Computed values

At the mBJ level, Mg4Zn4S7Se in No. 156 (-3% biaxial strain in the (10-10) plane) shows a calculated band gap of 3.44 eV.

At the HSE06 hybrid DFT level, the Fe-Co-Pt compound Fe5Co2Pt in No. 160 (+4.5% biaxial strain in the (0001) plane, other dimensions held) shows a calculated band gap of 0.00 eV.

According to DFT (PBEsol), the titanium platinum silicide TiPtSi in No. 62 has an energy of formation of -1.08 eV/atom.

At the BLYP level, the palladium boride Pd2B in No. 58 (at 4 GPa) shows a density of states within about 0.4 eV of the Fermi level of 0.261 states/eV per atom.